First-principles data

We ran r2SCAN+rVV10 on Ge2I6Sr [No. 12] (+2% (001) biaxial strain, out-of-plane dimension fixed) and found that its electron effective mass m* is 0.52 mₑ.
We ran LDA on 2H-S2Sn [No. 164] (+2.4% [1-100]/[11-20] shear strain) and found that its electron effective mass m* is 0.42 mₑ.
We ran PBEsol on Pb2SSnSrTe3 [No. 6] (+1% strain applied along the [100] axis) (remark: doubtful) and found that its electron effective mass m* is 0.21 mₑ.
When AlGa3N4 [No. 38] is calculated with TASK, the electron effective mass m* is 0.25 mₑ.
We ran MVS on Se2Si [No. 182] and found that its electron effective mass m* is 0.31 mₑ.
We ran HISS on PPbF7 [P-1] and found that its electron effective mass m* is 1.30 mₑ.
We ran LDA on IN3O3Ru [No. 186] (lattice parameters set to RuN3O3Br values) (remark: doubtful) and found that its electron effective mass m* is 6.73 mₑ.
When Br4CsLi2Rb [No. 44] (+1.2% [100]/[010] shear strain) is calculated with r2SCAN+D3(BJ), the electron effective mass m* is 0.39 mₑ.
When Cl10H6Pb4Si4 [No. 2] is calculated with r2SCAN+D3(BJ), the electron effective mass m* is 0.99 mₑ.
We ran PBEsol+D3(BJ) on Al4As3P [No. 38] and found that its electron effective mass m* is 0.37 mₑ.
When C12H12F12 [No. 2] is calculated with optPBE-vdW, the electron effective mass m* is 2.30 mₑ.
We ran rVV10 on thiourea phase V (CH4N2S) (+1.2% strain applied along the [001] axis) and found that its electron effective mass m* is 1.49 mₑ.
We ran rVV10 on C14H10N4 [No. 2] and found that its electron effective mass m* is 1.26 mₑ.
We ran r2SCAN+D3(BJ) on Al5As2Sb3 [No. 5] (remark: doubtful) and found that its electron effective mass m* is 0.34 mₑ.
We ran LAK on Se8TiZr3 [No. 215] (remark: doubtful) and found that its electron effective mass m* is 0.90 mₑ.
When KO [No. 64] (+1.5% strain along [100], no Poisson relaxation) is calculated with PBEsol, the electron effective mass m* is 0.98 mₑ.